Simulation summary

Compound & Space group & Method & Result \\
\hline
monoclinic NaAgV$_2$O$_4$F$_4$ & No. 13 & DFT (r2SCAN) & ΔH$_f$ -2.55 eV per atom \\
trigonal SrPdTeO$_6$ & No. 149 & DD-r2SCANH with spin-orbit coupling & difference between the lowest direct and fundamental band gaps (E$_{dir}$ − E$_g$) in DD-r2SCANH 0.04 eV \\
chalcopyrite LiInSe$_2$ & - & AMSET without the carriers' screening of phonons (r2SCAN's bands fitted to HSE06's, with spin-orbit coupling) & μ$_n$ at 600 K from AMSET 45 cm² V⁻¹ s⁻¹; AMSET power factor at 600 K and optimal electron doping 3.1 μW/(cm K²); AMSET thermopower at n = 10¹⁹ cm⁻³ and T = 600 K -217 uV/K; maximum n-type thermoelectric figure of merit at 600 K for an assumed κ$_L$ 0.16; electron drift mobility along the second-best axis at T = 600 K from AMSET 45 cm² V⁻¹ s⁻¹; intrinsic electron–polar-phonon scattering rate at 600 K 135.5 per ps \\
cubic HfNb$_3$C$_4$ & No. 221 & Ziman's formula (on r2SCAN's electron-phonon coupling, with PBEsol's spin-orbit correction) & d ln ρ$_e$-ph/dT at T = 300 K (r2SCAN, SOC-corrected where applicable) 0.402 % per K \\